Within DFT-r2SCAN, Heusler Co<sub>2</sub>FeIn [Fm-3m] is found to have a magnetization M of 1.39 μB per atom.
Within DFT-r2SCAN, CoFe [R-3m] is found to have a magnetization M of 2.24 μB per atom. In the lab, CoFe (Pm-3m) shows a saturation moment per atom of 2.5 μB (0 K).